Simulation summary

Cu2ZnSnS4 [Fmm2] was studied in evGW0@r2SCAN, where its theoretical minimum direct energy gap equals 0.646 eV. Within DFT-HSE06, CaSe2 [Pna21] is found to have a D_calc of 4.143 g cm⁻³, an average nearest-neighbour interatomic distance of 2.602 angstrom, a lattice constant a of 8.895 angstrom, a lattice parameter b of 4.577 angstrom, a unit-cell edge length c of 7.797 angstrom and a first-shell ⟨d⟩ at the Se site of 2.424 angstrom. Within DFT (LDA), orthorhombic CoPdAs [Pnma] is found to have a K_0 of 212 GPa. Within DFT-r2SCAN, Co4Ga [I4/m] (-2.4% biaxial strain in the (001) plane) is found to have a theoretical VBM–CBM gap of 0.00 eV.